Substitutional Sb on the Mg site (Sb(Mg)) in MgZnSi2O6 (R3) (sublattice concentration 1/4) was studied in WC, where its net spin moment of the cell equals 1 μB and its largest spin moment on one atom equals 0.336 μB.
Substitutional F on the O site (F(O)) (site 5 of 5) in Pb2HfTiO6 (Pmm2) (x_F = 8.33%) was studied in DFT (PBEsol) (remark: doubtful), where its net spin moment of the cell equals 0.165 μB and its largest spin moment on one atom equals 0.065 μB.
Within DFT (PBE), neutral antisite Ga on the As sublattice (Ga(As)) in CuAu-ordered Ga2PAs (calculated in a cell of 32 atoms) (remark: doubtful: the moment doesn't fit the electron count, so bands are partly filled on this k-mesh) is found to have a net spin moment of the cell of 0.866 μB and a largest spin moment on one atom of 0.099 μB.
Within DFT (PBE), Ag substituting for Mg (site 3 of 3) in Mg3ZnF8 (Pmmm) (1 in 9) is found to have a net spin moment of the cell of 1 μB and a largest spin moment on one atom of 0.595 μB.
The neutral Ti vacancy (V(Ti)) (site 2 of 2) in a sheet of Ti2N2ClBr (calculated in a cell of 24 atoms) was studied in DFT (PBE) (remark: doubtful: the moment doesn't fit the electron count, so bands are partly filled on this k-mesh), where its net spin moment of the cell equals 3.523 μB and its largest spin moment on one atom equals 0.445 μB.
Substitutional Bi on the Ti site (Bi(Ti)) in HfZr2TiO8 (Pm) (sublattice concentration 1/4) was studied in DFT (PBEsol) (remark: doubtful: the moment doesn't fit the electron count, so bands are partly filled on this k-mesh), where its net spin moment of the cell equals 0.577 μB and its largest spin moment on one atom equals 0.091 μB.
Within PBE+D3, the neutral N vacancy (V(N)) (next to 1 Ge and 2 Si) in GeSi5N8 (I-4) (calculated in a cell of 28 atoms) is found to have a net spin moment of the cell of 1 μB and a largest spin moment on one atom of 0.421 μB.
Within PBE+D3(BJ), Fe substituting for Mo in 2H-MoS2 (P63/mmc) (under +2.4% of biaxial strain in the (0001) plane, 1 in 8) is found to have a net spin moment of the cell of 2.006 μB and a largest spin moment on one atom of 1.835 μB.
Substitutional Cu on the Mg site (Cu(Mg)) (site 3 of 3) in MgZnO2 (Pm) (sublattice concentration 1/6) was studied in r2SCAN meta-GGA, where its net spin moment of the cell equals 1 μB and its largest spin moment on one atom equals 0.667 μB.
Within SCAN, substitutional Cd on the Al site (Cd(Al)) (site 3 of 4) in Al4Se3S (P3m1) (sublattice concentration 1/16) (remark: doubtful) is found to have a net spin moment of the cell of 1 μB.
Substitutional Al on the Pb site (Al(Pb)) in CaPbTi2O6 (P4mm) (sublattice concentration 1/4) was studied in DFT (PBE) (remark: doubtful: the moment doesn't fit the electron count, so bands are partly filled on this k-mesh), where its net spin moment of the cell equals 0.785 μB and its largest spin moment on one atom equals 0.130 μB.
Within r²SCAN+D3(BJ), Sb substituting for Se (site 2 of 4) in WSSe (P3m1) (1 in 12) (remark: doubtful: the moment doesn't fit the electron count, so bands are partly filled on this k-mesh) is found to have a net spin moment of the cell of 0.875 μB and a largest spin moment on one atom of 0.130 μB.